A Pb substitutional on As in Mn3As (P2_1/m) (1 out of 8) was studied in GGA-PBEsol (remark: doubtful: it relaxed to a cell whose proportions differ from the given one's by over 8%), where its N(E) within ~0.4 eV of EF equals 0.786 states/eV per atom, its spin polarization around the Fermi energy equals -0.34 %, its total spin magnetic moment of the cell equals 0.969 μ_B and its largest atomic spin magnetic moment equals 3.076 μ_B.
Within DSH, Zn2HgBe3Te6 (P3m1) is found to have a calculated largest gap near EF of 1.746 eV and a calculated energy gap between occupied and unoccupied states of 1.746 eV.
Within LDA (VWN), Mo2WTa (Imm2) is found to have a N(E) within ~0.2 eV of EF of 0.443 states/eV per atom and a Fermi velocity averaged over the Fermi surface of 7.396 10⁵ m/s.
Within GGA-PBEsol, Li2BrI (I-42d) is found to have a calculated electronic band gap of 4.32 eV.
Al4NiSc2Si2 (I4/mmm) was studied in GGA-PBEsol, where its N(E) within ~0.2 eV of EF equals 0.352 states/eV per atom, its GH equals 64.53 GPa, its Hill Young's modulus EH equals 161.4 GPa, its elastic stiffness c11 equals 195.4 GPa, its elastic stiffness c12 equals 59.14 GPa and its elastic stiffness c13 equals 58.51 GPa.
Within r²SCAN, a Sn substitutional on Pb in a sheet of Pb2CaO2Cl2 (1 out of 10) is found to have a calculated largest gap near EF of 3.090 eV and a calculated energy gap between occupied and unoccupied states of 3.090 eV.
Within r²SCAN, the (100) surface of Nb6MoRu (I4/mmm) (4.5 Å film) is found to have an average nearest-neighbor distance ⟨dNN⟩ of 2.604 Å, a geometric slab thickness excluding atomic radii of 2.246 Å and a min. internuclear distance of 2.540 Å.
Within HSE, a neutral Sn vacancy defect in Sn2CuPt9 (P4/mmm) (24-atom host supercell) is found to have a N(E) within ~0.4 eV of EF of 0.624 states/eV per atom.
A neutral W-on-Ru antisite (site 2 of 2) in VWRu6 (P-6m2) (24-atom cell) was studied in AM05, where its N(E) within ~0.4 eV of EF equals 1.001 states/eV per atom.
A P substitutional on S (site 2 of 2) in potassium hydrosulfide (KHS) (Pmc2_1) (1 out of 8) was studied in GGA-PBEsol, where its substitution energy equals 2.85 eV.
Within HSE, neutral Pb on the Ca site in PbCaSr2Se4 (P2/m) (32-atom simulation cell, with respect to the elemental phases) (remark: doubtful: it includes the strain energy of another functional's geometry) is found to have a defect formation enthalpy ΔHf of 3.22 eV.
Within HSE, neutral Au on the Si site in CuAuSi2 (P2/m) (32-atom host supercell) is found to have a N(E) within ~0.4 eV of EF of 0.191 states/eV per atom.